First-principles data

Task: estimate the r²SCAN+rVV10 result for orthorhombic La2Te2S in #62.
Answer: donor level depth EC − ED (hydrogenic model) 28.8 meV, donor Bohr radius 13.9 Å and total (electronic + ionic) dielectric constant ε0 for screening of a point charge 17.9

Q: What does r²SCAN+rVV10 give for monoclinic CsAuSnS3 in #12?
A: The donor level depth EC − ED (hydrogenic model) is 200.2 meV, the donor Bohr radius is 4.41 Å and the total (electronic + ionic) dielectric constant ε0 for screening of a point charge is 8.3.

Q: What does r2SCAN give for triclinic SrWN3 in #1?
A: The donor level depth EC − ED (hydrogenic model) is 127.6 meV, the donor Bohr radius is 3.37 Å and the total (electronic + ionic) dielectric constant ε0 for screening of a point charge is 16.3.

Q: What does r2SCAN give for monazite-type lanthanum arsenate in #14?
A: The donor level depth EC − ED (hydrogenic model) is 69.34 meV, the donor Bohr radius is 8.1 Å and the total (electronic + ionic) dielectric constant ε0 for screening of a point charge is 13.2.

Q: What does r²SCAN+rVV10 give for Ba2Sr2Bi2S in I4/mmm?
A: The donor level depth EC − ED (hydrogenic model) is 5.6 meV, the donor Bohr radius is 40.5 Å and the total (electronic + ionic) dielectric constant ε0 for screening of a point charge is 32.1.

Task: estimate the r²SCAN+rVV10 result for Zn3BeSe4 in P-43m.
Answer: donor level depth EC − ED (hydrogenic model) 29.5 meV, donor Bohr radius 27.3 Å and total (electronic + ionic) dielectric constant ε0 for screening of a point charge 8.9

Q: What does r2SCAN give for tetragonal AgZn2GaSe4 in #121?
A: The donor level depth EC − ED (hydrogenic model) is 16.0 meV, the donor Bohr radius is 44.8 Å and the total (electronic + ionic) dielectric constant ε0 for screening of a point charge is 10.0.

Q: What does r2SCAN give for tetragonal MgZnGeS4 in #82?
A: The donor level depth EC − ED (hydrogenic model) is 83.7 meV, the donor Bohr radius is 11.0 Å and the total (electronic + ionic) dielectric constant ε0 for screening of a point charge is 7.9.

Task: estimate the r2SCAN result for monoclinic LiErO2 in #14.
Answer: donor level depth EC − ED (hydrogenic model) 56.05 meV, donor Bohr radius 10.1 Å and total (electronic + ionic) dielectric constant ε0 for screening of a point charge 12.8

Task: estimate the r2SCAN result for Zn3BeS4 in R3m.
Answer: donor level depth EC − ED (hydrogenic model) 49.0 meV, donor Bohr radius 17.5 Å and total (electronic + ionic) dielectric constant ε0 for screening of a point charge 8.4

Task: estimate the r2SCAN result for cubic boron arsenide.
Answer: donor level depth EC − ED (hydrogenic model) 50.9 meV, donor Bohr radius 14.8 Å and total (electronic + ionic) dielectric constant ε0 for screening of a point charge 9.4

Task: estimate the r²SCAN+rVV10 result for tetragonal Ag2BeGeSe4 in #82.
Answer: donor level depth EC − ED (hydrogenic model) 18.1 meV, donor Bohr radius 37.6 Å and total (electronic + ionic) dielectric constant ε0 for screening of a point charge 10.6

Q: What does r2SCAN give for orthorhombic BaCdO2 in #62?
A: The donor level depth EC − ED (hydrogenic model) is 18.8 meV, the donor Bohr radius is 21.8 Å and the total (electronic + ionic) dielectric constant ε0 for screening of a point charge is 17.4.

Q: What does r2SCAN give for monoclinic monocalcium aluminate (CaAl2O4) in #4?
A: The donor level depth EC − ED (hydrogenic model) is 128.2 meV, the donor Bohr radius is 6.9 Å and the total (electronic + ionic) dielectric constant ε0 for screening of a point charge is 8.6.

Q: What does r2SCAN give for rhombohedral In6TeO12 in #148?
A: The donor level depth EC − ED (hydrogenic model) is 16.2 meV, the donor Bohr radius is 30.2 Å and the total (electronic + ionic) dielectric constant ε0 for screening of a point charge is 14.7.

Task: estimate the r²SCAN+rVV10 result for tetragonal ordered Hg0.5Cd0.5S in #122.
Answer: donor level depth EC − ED (hydrogenic model) 5.6 meV, donor Bohr radius 90.4 Å and total (electronic + ionic) dielectric constant ε0 for screening of a point charge 14.3

Q: What does r2SCAN give for tetragonal ordered CdSe0.5S0.5 in #122?
A: The donor level depth EC − ED (hydrogenic model) is 19.3 meV, the donor Bohr radius is 38.7 Å and the total (electronic + ionic) dielectric constant ε0 for screening of a point charge is 9.6.

Task: estimate the r2SCAN result for trigonal YSc2N3 in #164.
Answer: donor level depth EC − ED (hydrogenic model) 1.3 meV and total (electronic + ionic) dielectric constant ε0 for screening of a point charge 59.2

Q: What does r2SCAN give for orthorhombic ordered Mg0.75Cd0.25S in #31?
A: The donor level depth EC − ED (hydrogenic model) is 91.7 meV, the donor Bohr radius is 11.5 Å and the total (electronic + ionic) dielectric constant ε0 for screening of a point charge is 6.9.

Q: What does r²SCAN+rVV10 give for orthorhombic PtGeSe in #29?
A: The donor level depth EC − ED (hydrogenic model) is 4.4 meV, the donor Bohr radius is 68.1 Å and the total (electronic + ionic) dielectric constant ε0 for screening of a point charge is 23.9.

Q: What does r2SCAN give for trigonal CsCu3S2 in #164?
A: The donor level depth EC − ED (hydrogenic model) is 208.4 meV, the donor Bohr radius is 5.4 Å and the total (electronic + ionic) dielectric constant ε0 for screening of a point charge is 6.5.

Q: What does r²SCAN+rVV10 give for tetragonal Ba6Hf5S16 in #139?
A: The donor level depth EC − ED (hydrogenic model) is 3.7 meV, the donor Bohr radius is 35.1 Å and the total (electronic + ionic) dielectric constant ε0 for screening of a point charge is 51.4.

Task: estimate the r2SCAN result for AgMg2AlS4 in I-42m.
Answer: donor level depth EC − ED (hydrogenic model) 85.6 meV, donor Bohr radius 12.3 Å and total (electronic + ionic) dielectric constant ε0 for screening of a point charge 6.9

Task: estimate the r²SCAN+rVV10 result for hexagonal indium monosulfide (InS) in #194.
Answer: donor level depth EC − ED (hydrogenic model) 35.2 meV, donor Bohr radius 23.9 Å and total (electronic + ionic) dielectric constant ε0 for screening of a point charge 8.5